Simulation summary

Crystal & Case & Functional & Remark & ⁷¹Ga NMR quadrupolar coupling parameter C_Q [MHz] \\
\hline
low-density a-InGaZnO$_4$ (ρ = 4.75 g/cm³) & Ga atom (bonded to 4 O at 1.83 to 1.87 Å) (the higher in coupling of 2 such), defect-free, quenched sample 6 & LAK on r2SCAN geometries & such values missed their lab check; a learned potential made the glass & 17.0 \\